{"formula": "trigonal Eu2H6Mg", "sg": "P-3m1", "case": "U: 5.8", "xc": "r2SCAN+U", "r2SCAN+U volume [Å^3/atom]": 11.66, "J1 (r2SCAN+U, FM positive) [meV]": 3.02, "r2SCAN+U total exchange interaction of one spin with its neighbors [meV]": 16.9, "Curie–Weiss temperature from r2SCAN+U [K]": 84}